First-principles data

At the r²SCAN+rVV10 on rev-vdW-DF2 geometries level, an ordered monolayer of the amine C4H11N (R-NH2 → RNH2*, R = butyl) on bare Ga2O3(010) in its β phase (remark: this kind of calculation missed its lab check; at one density or more, includes a rearrangement of the surface) shows a grafting density σ with minimum energy per molecule (σ = 1.46, 2.91 or 4.37) of 1.46 molecules/nm².

According to BEEF-vdW on rev-vdW-DF2 geometries, an ordered monolayer of the amine C18H39N (R-NH2 → RNH2*, R = octadecyl) on clean Au(111) (remark: this kind of calculation missed its lab check; without the herringbone reconstruction; at one density or more, not every molecule is bonded to the surface) has a grafting density σ with minimum energy per molecule (σ = 3.92, 4.58 or 5.49) of 5.49 molecules/nm².

According to optB88-vdW on rev-vdW-DF2 geometries, an ordered monolayer of the alcohol C8H18O (R-OH → RO* + ½ H2, R = octyl) on bare Cu(100) (remark: this kind of calculation missed its lab check) has a grafting density σ with minimum energy per molecule (σ = 3.94, 4.51 or 5.26) of 5.26 molecules/nm².

At the optB88-vdW on rev-vdW-DF2 geometries level, an ordered monolayer of the amine C8H19N (R-NH2 → RNH2*, R = octyl) on bare hexagonal La2O3(0001) (remark: this kind of calculation missed its lab check) shows a grafting density σ with minimum energy per molecule (σ = 2.99, 3.74 or 4.99) of 3.74 molecules/nm².

At the rev-vdW-DF2 level, an ordered monolayer of the carboxylic acid C7H6O2 (R-COOH → RCOO* + ½ H2, R = phenyl) on clean Nb(110) (remark: this kind of calculation missed its lab check; at one density or more, a carboxylate has bent over, and binds through its carbon too) shows a grafting density σ with minimum energy per molecule (σ = 3.72, 4.34 or 5.21) of 3.72 molecules/nm².

According to optB88-vdW on rev-vdW-DF2 geometries, an ordered monolayer of the phosphonic acid C6H7O3P (R-PO(OH)2 → RPO3H* + ½ H2, R = phenyl) on bare Ag(111) (remark: this kind of calculation missed its lab check) has a grafting density σ with minimum energy per molecule (σ = 3.47, 3.97 or 4.63) of 4.63 molecules/nm².

According to rev-vdW-DF2, an ordered monolayer of the silanetriol C4H12O3Si (O-H* + R-Si(OH)3 → O-Si(OH)2R* + H2O, R = butyl) on 4H-SiC(0001), with one OH on each top Si atom (remark: this kind of calculation missed its lab check; on the hexagonally stacked one of this polytype's two terraces; the silanes aren't cross-linked) has a grafting density σ with minimum energy per molecule (σ = 3.49, 4.07 or 4.88) of 3.49 molecules/nm².

At the rev-vdW-DF2 level, an ordered monolayer of the alkyne C10H18 (R-C≡CH → RCC* + ½ H2, R = octyl) on clean Pt(111) (remark: this kind of calculation missed its lab check) shows a grafting density σ with minimum energy per molecule (σ = 3.75, 4.28 or 5) of 3.75 molecules/nm².

At the rev-vdW-DF2 level, an ordered monolayer of the carboxylic acid C13H26O2 (R-COOH → RCOO* + H*, R = dodecyl, H* on a surface anion) on pristine (1-102) face of the α polymorph of Al2O3 (remark: this kind of calculation missed its lab check) shows a most favorable packing density by energy per molecule (2.74 or 4.11) of 4.11 molecules/nm².

According to r²SCAN+rVV10 on rev-vdW-DF2 geometries, an ordered monolayer of the phosphonic acid C10H6F17O3P (R-PO(OH)2 → RPO3H* + ½ H2, R = 1H,1H,2H,2H-perfluorodecyl) on clean NiAl(110) surface (remark: this kind of calculation missed its lab check) has a grafting density σ with minimum energy per molecule (σ = 2.47, 2.89 or 3.46) of 2.89 molecules/nm².

At the rev-vdW-DF2 level, an ordered monolayer of the phosphonic acid C10H6F17O3P (R-PO(OH)2 → RPO3H* + ½ H2, R = 1H,1H,2H,2H-perfluorodecyl) on clean Pd(111) (remark: this kind of calculation missed its lab check; r2SCAN+rVV10's magnetism here may be an artefact; at one density or more, without spin, though the layer may be magnetic) shows a grafting density σ with minimum energy per molecule (σ = 2.54, 3.05 or 3.81) of 3.05 molecules/nm².

At the optB88-vdW on rev-vdW-DF2 geometries level, an ordered monolayer of the silanetriol C7H10O3Si (O-H* + R-Si(OH)3 → O-Si(OH)2R* + H2O, R = benzyl) on (0001) face of α-quartz (SiO2) carrying 9.7 geminal silanol groups per square nanometre (remark: this kind of calculation missed its lab check; the silanes aren't cross-linked; at one density or more, includes a rearrangement of the surface) shows a most favorable packing density by energy per molecule (3.25 or 4.87) of 4.87 molecules/nm².

At the r²SCAN+rVV10 on rev-vdW-DF2 geometries level, an ordered monolayer of the amine C18H39N (R-NH2 → RNH2*, R = octadecyl) on bare Ni(111) (remark: this kind of calculation missed its lab check) shows a grafting density σ with minimum energy per molecule (σ = 3.85, 4.81 or 5.5) of 4.81 molecules/nm².

According to BEEF-vdW on rev-vdW-DF2 geometries, an ordered monolayer of the carboxylic acid C7H6O2 (R-COOH → RCOO* + ½ H2, R = phenyl) on clean RuAl(110) surface (remark: this kind of calculation missed its lab check; r2SCAN+rVV10's magnetism here may be an artefact; at one density or more, a carboxylate has bent over, and binds through its carbon too; at one density or more, a ring has leant over, and binds through its carbons) has a most favorable packing density by energy per molecule (3.19 or 3.99) of 3.99 molecules/nm².

At the optB88-vdW on rev-vdW-DF2 geometries level, an ordered monolayer of the phosphonic acid C6H7O3P (R-PO(OH)2 → RPO3H* + ½ H2, R = phenyl) on clean ZrN(100) surface (remark: this kind of calculation missed its lab check) shows a grafting density σ with minimum energy per molecule (σ = 3.18, 3.82 or 4.77) of 3.82 molecules/nm².

At the r²SCAN+rVV10 on rev-vdW-DF2 geometries level, an ordered monolayer of the thiol C12H10S (R-SH → RS* + H*, R = biphenyl-4-yl, H* on a surface anion) on bare TiO2(110) in the rutile structure (remark: this kind of calculation missed its lab check; sensitive to the slab's thickness; at one density or more, not every molecule is bonded to the surface; at one density or more, protons moved, so the layer isn't quite the equation's product) shows a grafting density σ with minimum energy per molecule (σ = 2.61, 3.49 or 5.23) of 2.61 molecules/nm².